| Formula | Space group | Method | Theoretical least direct gap [eV] |
|---|---|---|---|
| ordered Rb$_{0.5}$K$_{0.5}$Br$_{3}$ | No. 10 | HSE | 3.39 |
| LiPS$_{4}$ | No. 12 | r2SCAN+rVV10 | 2.83 |